PET-MAD-S 1.6+D3(BJ) (machine-learned potential) gives CsBaHgSb [#216] a shear modulus (Hill average) of 11.27 GPa, a Young's modulus (Hill average) of 29.21 GPa, an elastic constant C11 of 34.19 GPa, an elastic constant C12 of 18.62 GPa, an elastic constant C44 of 14.45 GPa and a Poisson's ratio (Hill average) of 0.295.
PET-OMat-S (machine-learned potential) gives Ta4CN3 [Cmm2] a shear modulus (Hill average) of 208.4 GPa, a Young's modulus (Hill average) of 516.3 GPa, a Poisson's ratio (Hill average) of 0.238, a longitudinal speed of sound in a polycrystal of 6.453 km/s, a transverse speed of sound in a polycrystal of 3.782 km/s and an elastic Debye temperature of 560.0 K.